First-principles data

r²SCAN gives a (100) slab of AuNbHf [P4/nmm] (slab thickness = 6.8 Å) a workfunction of 3.7 eV.
r²SCAN+D3(BJ) gives a sheet of Mo2ReSSe5 [Cm] (2 layers) a workfunction of 4.1 eV.
SOGGA predicts that the (100) surface of MnCoZn2 [I4/mmm] (7.3 Å film) has a workfunction of 4.3 eV.
HSE06 predicts that a (10-10) film of Ca2YGa6 (about 13 Å thick ({11-20} on the underlying hexagonal axes), with Sc for the outermost Ca) has a workfunction of 4.6 eV.
r²SCAN predicts that a (110) slab of Zn4La [Cmcm] (slab thickness = 5.3 Å) has a workfunction of 3.5 eV.
r²SCAN predicts that a (100) slab of VNbTa3 [C2/m] (slab thickness = 19.8 Å) has a workfunction of 3.7 eV.
r²SCAN+rVV10 gives a (10-10) slab of Ga3RhY2 [P6_3/mmc] (slab thickness = 14.2 Å) a workfunction of 3.1 eV.
r²SCAN+rVV10 gives the (100) surface of HfZr2Ga2 [P4/mbm] (10.8 Å film) a workfunction of 3.8 eV.
r²SCAN predicts that a (10-10) slab of Hf6Sb2As [P-62m] (slab thickness = 19.4 Å) has a workfunction of 4.0 eV.
HSE06 predicts that a (110) slab of InZnZr2 [P4/mmm] (slab thickness = 6.4 Å) has a workfunction of 3.7 eV.
HISS gives a (110) slab of RhSr2 [Fm-3m] (slab thickness = 10.2 Å) a workfunction of 2.8 eV.
HSE06 gives the (100) surface of Sc5SnTe5 [C2/m] (18.4 Å film) a workfunction of 3.7 eV.
vdW-DF3-opt2 predicts that the (001) surface of Hf2Mo2C3 [C2/m] (15.6 Å film) has a workfunction of 4.3 eV.
PBEsol gives a (110) slab of NbTi8 [I4/mmm] (slab thickness = 6.1 Å) a workfunction of 4.1 eV.
PBEsol predicts that a (11-20) slab of InAuSc [P6_3/mmc] (slab thickness = 9.5 Å) has a workfunction of 4.2 eV.
HSE06 predicts that the (110) surface of YScGe2 [Pmc21] (9.4 Å film) has a workfunction of 3.0 eV.
PBEsol gives a (110) slab of Ag2PdY3 [P4/mmm] (slab thickness = 7.5 Å) a workfunction of 3.3 eV.
r²SCAN predicts that a (0001) slab of Al3Rh [P6_3/mmc] (slab thickness = 7.7 Å) has a workfunction of 3.7 eV.
r²SCAN+D3(BJ) predicts that an ultrathin sheet of ReMoS4 [Pmmn] (1L) has a workfunction of 4.6 eV.
PBEsol predicts that a (100) film of TiIrAu (about 13 Å thick (on the ordered crystal's own axes), with Cu for the outermost Au) has a workfunction of 4.7 eV.
LDA+SOC gives a (001) slab of vanadium monoxide [P4/nmm] (slab thickness = 17.9 Å) a workfunction of 3.2 eV.
r²SCAN gives a thin (10-10)-oriented layer of SnAuSc (thickness ≈ 8 Å, indices referred to the ordered cell, Cu substituted for the outermost Au) a workfunction of 4.4 eV.
HSE12 predicts that the (110) surface of Co4Ga3Ge [P4/mmm] (6.0 Å film) (remark: doubtful) has a workfunction of 4.2 eV.
r²SCAN predicts that a (110) slab of CuAu2Pd2 [C2/m] (slab thickness = 3.5 Å) has a workfunction of 4.4 eV.